Simulation summary

Compound & System & Theory & Remark & log10 of the uptake rate ratio of W(110) to SiO$_2$ at 250 °C \\
\hline
bare W(110) versus amorphous SiO2 with 4.1 OH per nm² & initial uptake of MoOCl4 after the inhibitor (dimethylamino)trimethylsilane (100 Pa; a full layer wherever it stays), precursor at 10 Pa & transition-state theory on rev-vdW-DF2//r2SCAN+rVV10 (no better than guessing on published processes) & this method missed its lab check on sticking probabilities; first steps on ideal surfaces, not a film's selectivity; one patch of a glass that a learned potential made; the slab has a lower form; this approach missed its lab check on selectivity; uptake on W(110) may be too high & 20.2 \\